Computed values

PET-OMat-S (machine-learned potential) predicts that Ba₃Sb₂O₈ (R3̄m) (-2.4% equibiaxial strain in (0001)) has a mean atomic volume of 18 Å3/atom.

HSE06 predicts that GeSi₃ (P2/m) (-0.5% equibiaxial strain in (010)) has a calculated bandgap energy of 0.7 eV.

r2SCAN+rVV10 gives HfTiSe3S (C2) a Γ-point frequency of the computational cell's topmost phonon branch of 325.2 1/cm and an energy of mixing ΔE_mix (reference states: HfTiS₄ and HfTiSe₄, both in space group C2/c) of 3.966 meV/atom.

WC predicts that NaICl₂ (C2/c) (-1% equibiaxial strain in (001)) has a calculated smallest direct gap of 1.711 eV.